DFT (PBEsol) run on Al10As3P5Sb2 (Pm) finished: formation energy from the elements = -0.3 eV per atom
r2SCAN meta-GGA run on KSnBr3 (Cmcm), neutral Sn-on-Br antisite (next to 2 Sn), 30-atom cell finished: net magnetic moment of the simulation cell (spin only) = 1 Bohr magnetons, max. atomic spin moment ms = 0.220 Bohr magnetons
DFT (PBEsol) run on Nb5Se4 (I4/m) (remark: doubtful: the average over energy may be far from the value at the Fermi level itself, and can even change the other way) finished: mean density of states in a window of roughly ±0.4 eV centred on EF = 0.551 states/eV per atom
DFT-LDA run on RhSb (Pnma), (001) surface, 9.5 Å film finished: mean density of states in a window of roughly ±0.2 eV centred on EF = 0.447 states/eV per atom